low-density amorphous InGaZnO4 (5.53 g/cm³), Ga atom (bonded to 4 O; 3.00 Å from the defect) at an O vacancy holding one H (charge -1; as H on metal; the missing O was bonded to 2 In and 1 Zn; nearest metals Zn at 1.7 Å, In at 1.7 Å, In at 2.3 Å, Zn at 3.2 Å and In at 3.3 Å) by r2SCAN meta-GGA (remark: not checked against measurements; a learned potential made the glass; metals trap two of the electrons, and in HSE06 such forms are almost never as stable as charge +1; without the cell's charged background, about 0.2 eV higher per unit of positive charge; with the core hole its sign may differ) → initial-state Ga 1s binding-energy shift (relative to its element's mean in the defect-free film) -0.01 eV, initial-state Ga 1s binding-energy shift (relative to the same atom without the defect) -0.01 eV